r2SCAN meta-GGA run on interstitial C at the asymmetric 48.9° grain boundary (1 -4 0)/(-10 -2 7) (Σ51) in bcc Mo, site ranked 50 of 123 from the most stable by a learned potential, 0.81 solute atoms per nm² (remark: not checked against measurements) finished: segregation energy from its most stable site in bulk Mo (negative if bound) = -1.25 eV